First-principles data

r²SCAN predicts that a neutral nickel monovacancy (4-fold site) in HfZrTiPdNi$_{3}$As$_{4}$ (space group P1) (33-atom supercell, referenced to the pure elements) has a formation energy of 1.01 eV.
HSE06 gives a neutral gallium-on-antimony antisite (site 3 of 4) in InGa$_{4}$AlSb$_{6}$ (space group Cm) (36-atom supercell, referenced to the pure elements) (remark: doubtful: it includes the strain energy of another functional's geometry) a formation energy of 1.85 eV.
SCAN gives a neutral B-on-Ga antisite (site 1 of 3) in GaBAs2 (space group P3m1) (48-atom cell, from the pure elements) (remark: doubtful: it includes the strain energy of another functional's geometry) a formation energy of 0.50 eV.
PET-MAD-S 1.6 (machine-learned potential) gives a neutral gallium monovacancy (site 3 of 3) in Sr$_{2}$Pd$_{3}$AuGa$_{4}$ (space group P$\bar{4}$m2) (30-atom supercell, referenced to the pure elements) a formation energy of 1.29 eV.
PBEsol predicts that a neutral Fe vacancy (site 1 of 2) in Tl2Fe3S4 (space group C2/m) (36-atom cell, from the pure elements) (remark: doubtful: the cells may be in different spin or electronic states, so their differences needn't come from the stated change) has a formation energy of 0.82 eV.
HSE06 predicts that a neutral Pt-on-Si antisite (5-fold site) in BaPtSi3 (space group I4mm) (25-atom cell, from the pure elements) (remark: doubtful: it includes the strain energy of another functional's geometry) has a formation energy of -1.28 eV.
LDA predicts that a neutral N interstitial in ZrNb2MoN4 (space group P3m1) (32-atom cell, from the pure elements) (remark: doubtful: it includes the strain energy of another functional's geometry) has a formation energy of 2.24 eV.
PBEsol predicts that a neutral Ge vacancy in Ca3Ga2Ge2 (space group Immm) (35-atom cell, from the pure elements) has a formation energy of 2.25 eV.
HSE06 gives a neutral aluminum monovacancy (site 3 of 3) in TiRh$_{6}$Al$_{5}$ (space group Cmmm) (36-atom supercell, referenced to the pure elements) (remark: doubtful: it includes the strain energy of another functional's geometry) a formation energy of 2.05 eV.
LDA gives a neutral magnesium monovacancy (site 1 of 2) in Mg$_{3}$Ga (space group R$\bar{3}$m) (supercell size: 32 atoms, chemical potential limit: Mg-rich) (remark: doubtful: it includes the strain energy of another functional's geometry) a formation energy of 0.49 eV.
SevenNet-0 (machine-learned potential) predicts that a neutral Ge vacancy in Hf2TaGe2 (space group P4/mbm) (30-atom cell, from the pure elements) has a formation energy of 2.42 eV.
PET-MAD-S 1.6 (machine-learned potential) predicts that a neutral hafnium monovacancy in Hf$_{2}$NbC$_{3}$ (space group I4/mmm) (30-atom supercell, referenced to the pure elements) has a formation energy of 7.73 eV.